DFT results

Within r2SCAN, W2IrCo (I4/mmm) is found to have a density of states N(E) averaged over approximately E_F ± 0.2 eV of 0.453 states/eV per atom and an average Fermi velocity of 6.785 10⁵ m/s.
Within PET-MAD-S 1.6+D3(BJ) (machine-learned potential), MgCd2ZnO4 (Pmm2, #25) (remark: without LO-TO splitting) is found to have a top zone-centre optical mode of 536 cm⁻¹.
WTa2 (P-1, #2) was studied in r2SCAN, where its mass density equals 17.56 g cm⁻³, its average nearest-neighbor distance ⟨d_NN⟩ equals 2.768 Å, its lattice parameter a equals 2.839 Å, its cell length b equals 5.370 Å, its unit cell dimension c equals 7.083 Å and its ⟨d_NN⟩ (Ta site, 8-fold coordination) equals 2.823 Å.
Within TM, Mg3SnSe4 (Cmmm, #65) is found to have an E_form of -1.0 eV/atom.
Ga7P3Bi2Sb2 (R3m) was studied in r2SCAN, where its min. optical phonon freq. at Γ (imag. as negative) equals 25.60 cm⁻¹.
Within PBEsol, Y2ZnNi3 (R-3m, #166) is found to have a min. optical phonon freq. at Γ (imag. as negative) of 67.96 cm⁻¹.
Within r2SCAN, SrAuCuGe2 (I-4m2, #119) (biaxial ε_∥ = +1.5%, (001) plane) (remark: without LO-TO splitting) is found to have a top zone-centre optical mode of 206 cm⁻¹.
orthorhombic VIr (+2.4% uniaxial deformation along [010], cell otherwise fixed) was studied in HSE06, where its density of states N(E) averaged over approximately E_F ± 0.2 eV equals 0.153 states/eV per atom, its average Fermi velocity equals 5.086 10⁵ m/s, its strain-induced change in total energy equals 11.86 meV per atom and its uniaxial stress (tension positive) equals 11.49 GPa.